{"compound": "CaCoTc2O6", "space_group": "#7", "method": "r²SCAN+U", "magnetic moment per atom [Bohr magnetons per atom]": 0.30}
{"compound": "Li3MgHg4", "space_group": "#229", "method": "r2SCAN", "magnetic moment per atom [Bohr magnetons per atom]": 0.00}
{"compound": "CaPt2In", "space_group": "#51", "method": "r2SCAN", "magnetic moment per atom [Bohr magnetons per atom]": 0.00}
{"compound": "LiScPb", "space_group": "F-43m", "method": "r2SCAN", "magnetic moment per atom [Bohr magnetons per atom]": 0.00}
{"compound": "Li2MnTeSe", "space_group": "I212121", "method": "r2SCAN", "magnetic moment per atom [Bohr magnetons per atom]": 0.00}
{"compound": "CuSnF7", "space_group": "#74", "method": "r2SCAN", "magnetic moment per atom [Bohr magnetons per atom]": 0.00}
{"compound": "CsAu4Sb2", "space_group": "#166", "method": "r²SCAN+rVV10", "magnetic moment per atom [Bohr magnetons per atom]": 0.00}
{"compound": "V3Be2", "space_group": "#127", "method": "r2SCAN", "magnetic moment per atom [Bohr magnetons per atom]": 0.00}
{"compound": "NpRh2GaSi", "space_group": "#129", "method": "r2SCAN", "magnetic moment per atom [Bohr magnetons per atom]": 0.00}
{"compound": "CuTa2Se4", "space_group": "Pmc21", "method": "r2SCAN", "magnetic moment per atom [Bohr magnetons per atom]": 0.00}
{"compound": "Cs2AgV2O7", "space_group": "#44", "method": "r2SCAN", "magnetic moment per atom [Bohr magnetons per atom]": 0.00}
{"compound": "Li3CuO3", "space_group": "P42/mnm", "method": "r²SCANh", "magnetic moment per atom [Bohr magnetons per atom]": 0.00}
{"compound": "Ag2S4O13", "space_group": "#5", "method": "r²SCAN+rVV10", "magnetic moment per atom [Bohr magnetons per atom]": 0.00}
{"compound": "Sc(SO4)Br", "space_group": "#62", "method": "r²SCAN+rVV10", "magnetic moment per atom [Bohr magnetons per atom]": 0.00}
{"compound": "KAuTe", "space_group": "#63", "method": "r2SCAN", "magnetic moment per atom [Bohr magnetons per atom]": 0.00}
{"compound": "YbNi2H6", "space_group": "#12", "method": "r2SCAN", "remark": "the magnetic order is undecided", "magnetic moment per atom [Bohr magnetons per atom]": 0.00}